Computed values

harmonic transition-state theory on r2SCAN+rVV10//rev-vdW-DF2 predicts that the elementary step CF₃CCHC(CF₂)O* + * → CF₂CCHC(CF₂)O* + F* on θ-CuAl₂(001) with Al termination (remark: the same calculation in rev-vdW-DF2 missed its lab check on barriers; the barrier may be far too high, as the path may not begin at the reactant's lowest pose) has a log10 of the forward rate constant in s⁻¹ at 200 °C of 5.4, a log10 of the forward rate constant in s⁻¹ at 300 °C of 6.7, a log10 of the forward rate constant in s⁻¹ at 400 °C of 7.5 and a log10 k_b (s⁻¹ per site, unit coverages) at 300 °C of -3.2.

harmonic transition-state theory on r2SCAN+rVV10//rev-vdW-DF2 predicts that the reaction Ru(PF2)(PF3)* → Ru(PF3)* + PF2* on Ru(0001) (remark: the same calculation in rev-vdW-DF2 missed its lab check on barriers) has a log10 of the forward rate constant in s⁻¹ at 200 °C of 3.1, a log10 of the forward rate constant in s⁻¹ at 300 °C of 4.8 and a log10 of the forward rate constant in s⁻¹ at 400 °C of 6.1.

harmonic transition-state theory on rev-vdW-DF2 gives CH₂NH* dissociation to CHNH* + H* at the (321) surface of molybdenum (remark: this method missed its lab check on barriers) a log10 of the forward rate constant in s⁻¹ at 200 °C of 9.5, a log10 of the forward rate constant in s⁻¹ at 300 °C of 10.2, a log10 of the forward rate constant in s⁻¹ at 400 °C of 10.7, a log10 k_b (s⁻¹ per site, unit coverages) at 300 °C of 5.1 and a log10 of the reaction probability per gas-surface collision at 300 °C of 0.0.

harmonic transition-state theory on rev-vdW-DF2 gives the elementary step CH₃C(O)₂CHC(CH₃)O* + O* → CH₃C(O)₂CHC(CH₂)O* + OH* on Rh(211) (remark: this method missed its lab check on barriers) a log10(k_f/s⁻¹) at 200 °C, per site at unit coverages of 2.8, a log10(k_f/s⁻¹) at 300 °C, per site at unit coverages of 4.4, a log10(k_f/s⁻¹) at 400 °C, per site at unit coverages of 5.5 and a log10 k_b (s⁻¹ per site, unit coverages) at 300 °C of -0.2.

harmonic transition-state theory on optB88-vdW//rev-vdW-DF2 predicts that the surface reaction Ti(NH)Br(ads) + H(ads) → Ti(NH)(ads) + HBr(ads) on N/Ti-terminated TiN(100) (remark: the same calculation in rev-vdW-DF2 missed its lab check on barriers; freeing the products takes more than this barrier; only an estimate, as no saddle converged; a reactant or product has no intact minimum) has a log10(k_f/s⁻¹) at 200 °C, per site at unit coverages of -15.9, a log10(k_f/s⁻¹) at 300 °C, per site at unit coverages of -10.7 and a log10(k_f/s⁻¹) at 400 °C, per site at unit coverages of -7.0.

harmonic transition-state theory on r2SCAN+rVV10//rev-vdW-DF2 gives surface decomposition of SiBrCH₃* to SiCH₃* + Br* on the Si termination of NbSi₂(10-12) (remark: the same calculation in rev-vdW-DF2 missed its lab check on barriers; the saddle has no imaginary mode on a rigid slab; the surface itself rearranges) a log10 of the forward rate constant in s⁻¹ at 200 °C of 12.6, a log10 of the forward rate constant in s⁻¹ at 300 °C of 12.5, a log10 of the forward rate constant in s⁻¹ at 400 °C of 12.5 and a log10 k_b (s⁻¹ per site, unit coverages) at 300 °C of 4.0.

harmonic transition-state theory on optB88-vdW//rev-vdW-DF2 gives CH₃C(C)O(a) → CH₃CO(a) + C(a) on the cobalt (0001) surface (remark: the same calculation in rev-vdW-DF2 missed its lab check on barriers) a log10 of the forward rate constant in s⁻¹ at 200 °C of 4.3, a log10 of the forward rate constant in s⁻¹ at 300 °C of 5.8, a log10 of the forward rate constant in s⁻¹ at 400 °C of 6.8 and a log10 k_b (s⁻¹ per site, unit coverages) at 300 °C of 8.8.

harmonic transition-state theory on RPBE//rev-vdW-DF2 predicts that decomposition of adsorbed W(CH₃)₂ to adsorbed W(CH₃) and adsorbed CH₃ on the W(110) surface has a log10 of the forward rate constant in s⁻¹ at 200 °C of 4.5, a log10 of the forward rate constant in s⁻¹ at 300 °C of 6.0, a log10 of the forward rate constant in s⁻¹ at 400 °C of 7.0 and a log10 k_b (s⁻¹ per site, unit coverages) at 300 °C of 5.5.